compound & system & theory & remark & harmonic-oscillator adsorption free energy at 10 Pa, 200 °C [eV] & harmonic-oscillator adsorption free energy at 10 Pa, 300 °C [eV] & harmonic-oscillator adsorption free energy at 10 Pa, 400 °C [eV] \\
\hline
SiCl(CH3)3 on the (111) surface of copper & - & r²SCAN+rVV10//rev-vdW-DF2 & the same calculation in rev-vdW-DF2 missed its lab check on binding energies & 0.57 & 0.80 & 1.02 \\
Al(CH3)Cl2 adsorbed on Al/Co-terminated CoAl(110) & - & RPBE//rev-vdW-DF2 & the same calculation in rev-vdW-DF2 missed its lab check on binding energies; some starts fell apart, so it may be short-lived & 0.52 & 0.78 & 1.03 \\
C(CHCH3)CHCHCHCH ring adsorbed on Al/Ir-terminated IrAl(110) & - & r²SCAN+rVV10//rev-vdW-DF2 & the same calculation in rev-vdW-DF2 missed its lab check on binding energies & -1.35 & -1.06 & -0.76 \\
NiF2 adsorbed on the Ni/Si termination of NiSi(111) & - & rev-vdW-DF2 & this method missed its lab check on binding energies; some starts fell apart, so it may be short-lived & -3.11 & -2.84 & -2.58 \\
AlH2(iPr-amd) adsorbed on Al/Ni-terminated NiAl(110) & iPr-amd: N,N'-diisopropylacetamidinate & RPBE//rev-vdW-DF2 & the same calculation in rev-vdW-DF2 missed its lab check on binding energies & 0.32 & 0.61 & 0.90 \\
Si(CH3)3(OC(CH3)(CHC(CH3)(O)))(ads) on Co(0001) & - & optB88-vdW//rev-vdW-DF2 & the same calculation in rev-vdW-DF2 missed its lab check on binding energies & -0.37 & -0.03 & 0.31 \\
CO/θ-CuAl2(001) (Al-terminated) & - & rev-vdW-DF2 & this method missed its lab check on binding energies & 0.41 & 0.66 & 0.91 \\
BHCl2 adsorbed on Mo(110) & - & optB88-vdW//rev-vdW-DF2 & the same calculation in rev-vdW-DF2 missed its lab check on binding energies & -1.03 & -0.77 & -0.51 \\
CH4 adsorbed on W(110) & - & optB88-vdW//rev-vdW-DF2 & the same calculation in rev-vdW-DF2 missed its lab check on binding energies & 0.62 & 0.77 & 0.91 \\
CH3C(CH2)CH3/t-MoSi2(112) (Si-terminated) & - & optB88-vdW//rev-vdW-DF2 & the same calculation in rev-vdW-DF2 missed its lab check on binding energies & 0.18 & 0.45 & 0.73 \\
NH3 adsorbed on Rh(111) & - & RPBE//rev-vdW-DF2 & the same calculation in rev-vdW-DF2 missed its lab check on binding energies & 0.55 & 0.77 & 0.98 \\
SiF3N(CH3)2 adsorbed on Si-terminated IrSi(011) (axes b < a < c) & - & optB88-vdW//rev-vdW-DF2 & the same calculation in rev-vdW-DF2 missed its lab check on binding energies & 0.41 & 0.70 & 0.98 \\
adsorbed F atom on the Si-terminated PtSi(011) surface (axes b < a < c) & - & RPBE//rev-vdW-DF2 & the same calculation in rev-vdW-DF2 missed its lab check on binding energies & -4.27 & -4.06 & -3.86 \\
CH2CO adsorbed on Si-terminated MnP-type RhSi(011) (axes b < a < c) & - & r²SCAN+rVV10//rev-vdW-DF2 & the same calculation in rev-vdW-DF2 missed its lab check on binding energies & -0.54 & -0.25 & 0.03 \\
HI adsorbed on N-terminated ε-TaN(10-11) & - & RPBE//rev-vdW-DF2 & the same calculation in rev-vdW-DF2 missed its lab check on binding energies; some starts fell apart, so it may be short-lived & 0.57 & 0.79 & 1.02 \\
AlHF2 on the (111) surface of iridium & - & RPBE//rev-vdW-DF2 & the same calculation in rev-vdW-DF2 missed its lab check on binding energies; a bond is so stretched that an adsorbate may be little more than its pieces & -0.69 & -0.44 & -0.20 \\
HN(CH3)2 adsorbed on the Co/Si termination of CoSi(100) & - & optB88-vdW//rev-vdW-DF2 & the same calculation in rev-vdW-DF2 missed its lab check on binding energies & -0.18 & 0.07 & 0.33 \\
AlCp adsorbed on Al-terminated Al3Ti(110) & - & optB88-vdW//rev-vdW-DF2 & the same calculation in rev-vdW-DF2 missed its lab check on binding energies & -0.63 & -0.39 & -0.16 \\
MoO2Cl2 adsorbate on the mixed molybdenum/nitrogen termination of beta-Mo2N(001) & - & optB88-vdW//rev-vdW-DF2 & the same calculation in rev-vdW-DF2 missed its lab check on binding energies & -3.95 & -3.65 & -3.35 \\
Si2Cl6 adsorbed on Si-terminated TiSi(210) (axes b < c < a) & - & r²SCAN+rVV10//rev-vdW-DF2 & the same calculation in rev-vdW-DF2 missed its lab check on binding energies & 0.36 & 0.62 & 0.89 \\
AlH2[CH3C(NCH3)2] adsorbed on Al/Sc-terminated Al3Sc(111) & Me-amd: N,N'-dimethylacetamidinate & r²SCAN+rVV10//rev-vdW-DF2 & the same calculation in rev-vdW-DF2 missed its lab check on binding energies; some starts fell apart, so it may be short-lived & 0.06 & 0.40 & 0.74 \\
cyclo[CH(SiI3)CHCHCHCH]/NiSi2(111) adsorption system (Si-terminated surface) & - & r²SCAN+rVV10//rev-vdW-DF2 & the same calculation in rev-vdW-DF2 missed its lab check on binding energies & -0.24 & 0.09 & 0.41 \\
CH3CH2CH3/t-WSi2(112) (Si-terminated) & - & r²SCAN+rVV10//rev-vdW-DF2 & the same calculation in rev-vdW-DF2 missed its lab check on binding energies & 0.74 & 0.95 & 1.15 \\
AlH3(N(CH3)3) on the Al/Rh-terminated RhAl(110) surface & - & rev-vdW-DF2 & this method missed its lab check on binding energies & -1.87 & -1.61 & -1.35 \\